First-principles data

With DFT (r2SCAN), we obtain for Cr3PdPt12 (P4/mmm) an absolute local spin moment on Pd including SOC of 0.23 μ_B.